First-principles data

Compound & Case & Functional & Remark & Dopant or impurity segregation energy, bulk Rh substitutional site as zero (negative if trapped) [eV] \\
\hline
Cu at the coincidence interface of Rh(111) with N-terminated WC-type TaN(0001) & substituting on the most open Rh site, one solute atom per 1.00 nm², matched at 16:13 surface cells, rotated by 13.9°, TaN strained by 1.5% and 1.5% & r2SCAN & not checked against measurements; an idealized interface, with no sites tried inside the TaN & -0.08 \\